Computed values

Calculations on SnCdPb2S4 (space group Cmmm) with DFT-PBEsol yield a computed bandgap energy of 0.00 eV. With evGW@r2SCAN, we obtain for NbCuO3 (space group P2_1/c) (biaxially strained by +2% in the (001) plane, cell otherwise fixed) a computed bandgap energy of 1.80 eV. In experiments on unstrained NbCuO3 (monoclinic, C2/m), the band gap is 2.0 eV.